First-principles data

| compound | space group | system | method | remark | surface energy [J/m²] |
|---|---|---|---|---|---|
| B3AsP2 | Imm2 | (411) surface | r2SCAN+rVV10 | - | 2.15 |
| Mn₄OsIr₂Ga(116) surface | I4̄m2 | - | r2SCAN | perhaps lowered by a distortion | 1.97 |
| Sc2Mn3Ni | R-3m | (11-23) surface | r2SCAN | - | 1.64 |
| PbHg₂F₆(110) surface | Immm | - | r2SCAN | - | 0.27 |